First-principles data

Crystal  Case  Functional  Nearest-neighbour Ni_ads–Si_surf distance [Å]  Maximum C–C bond distance in the adsorbate [Å]  Longest Ni-N bond length in the adsorbate [Å]  Longest C-N bond length in the adsorbate [Å]
Ni(iPr-dad)2 adsorbed on Ni/Si-terminated NiSi(111) precovered with 2.6 Si per nm²  1.54 nm² cell, iPr-dad: 1,4-diisopropyl-1,4-diazabutadiene  rev-vdW-DF2  2.39  1.53  1.99  1.49